Calculated properties

crystal; space group; method; spin splitting ΔE_VB [meV]; linear spin-splitting coefficient for holes [eV Å]; conduction-band spin splitting [meV]; linear spin-splitting coefficient of the conduction band [eV Å]
C17H14O4; P-1, #2; r2SCAN + SOC; 0.00; 0.00; 0.00; 0.00